First-principles data

r2SCAN, of the electrons alone, at long wavelengths predicts that GaNd₃O₆ [Cmc2₁] has a real part of the refractive index of 2.000 and an optical anisotropy Δn of 0.031.
r2SCAN, of the electrons alone, at long wavelengths gives F₂₄Lu₈O₁₂Os₃ [P4̄m2] a real part of the refractive index of 1.505 and an optical anisotropy Δn of 0.005.